Compound	Case	Method	Remark	Result
amorphous SiO2 after drying, with 1.4 free OH/nm² and exposed, strained Si centers	C atom (in C5H7O2; bonded to 3 H and C; C-C 1.48 Å) of reacted acetylacetone (enol) (split into C5H7O2 (on Si) and H (on O)), surface coverage 0.69 nm⁻²	r²SCAN on r²SCAN+rVV10 geometries	one small patch, and a learned potential made the glass; the surface is metastable, as it has a lower form; other products may be lower	ground-state Bader charge of C 0.04 e; final-state partial charge on C from Bader analysis, including the charge of the core hole -1.12 e; number of electrons gained by the adsorbate on core-hole formation from Bader analysis, which overestimates the charge transfer 0.09
fcc Cu(111)/Cu(111) interface with 7.5 × 10¹⁴ B atoms/cm² between the two sides	bottom-to-top order, close-packed directions parallel, both leads aligned	r²SCAN	an idealized interface	⟨q_Bader⟩ of interlayer B -0.24 e; shortest boron-copper distance 2.03 Å
reaction Mo(CH2CHCH2)Cp(CO)2(g) + 4 N2H4(g) → Mo(s) + 8 HCN(g) + 2 CO(g) + 9 H2(g)	-	ωB97M-V with measured sublimation enthalpies	this method missed its lab check	ΔH_rxn(298 K) 6.83 eV
amorphous In-Zn-O with In:Zn = 1:2	In atom (bonded to 6 O at 2.11 to 2.36 Å), melt-quench model no. 1, without defects	r²SCAN with semicore states	such values missed their lab check, which had only other elements; a learned potential made the glass	QCC C_Q for In-115 288 MHz
amorphous HfO2 with 6.7 OH per nm²	reaction Hf(NMe2)4 → HfC8H24N4(H)* (in which the surface's O-H bond parts, with what it took from the surface in brackets; Hf(NMe2)4 = tetrakis(dimethylamido)hafnium) at a full inhibitor layer of bis(dimethylamino)dimethylsilane (bound by SiMe2(NMe2)2 + H* → SiC4H12N* + C2H7N; 1.7 per nm²), 1.19 nm² cell	HSE06-D3(BJ)//r²SCAN+rVV10	not checked against measurements; one patch of a glass that a learned potential made	apparent barrier (transition state vs. separated reactants) -0.33 eV; activation barrier relative to the adsorbed state 0.70 eV; transition-state energy difference between the inhibited and uninhibited surfaces (inhibited − uninhibited, each at its best site) 2.15 eV
gaseous Si(iBu)F3	name: trifluoro(isobutyl)silane	ωB97X-D3(BJ)	-	q_Hirshfeld(Si) 0.57 e; Hirshfeld charge on the isobutyl ligand 0.01 e; net charge on each F atom from Hirshfeld population analysis -0.20 e
beta-Si3N4	V_N–C_N complex, charge 0, on the N site with 3 Si at 1.73 Å and the N site with 3 Si at 1.73 to 1.74 Å, atom: C with 3 Si at 1.68 to 1.77 Å, part of the defect	r²SCAN	-	ground-state Bader charge of C -2.70 e
glassy Si2N2O	reaction Si-N + H2O → Si-OH + H-N of one molecule with one Si-N bond, bond with the minimum transition-state energy among those sampled	r²SCAN on r²SCAN+rVV10 geometries	barely checked against measurements; a learned potential made the glass; probably about 0.2 eV too low, to judge by coupled cluster on molecules	activation energy relative to the molecule's lowest-energy state next to the bond 0.40 eV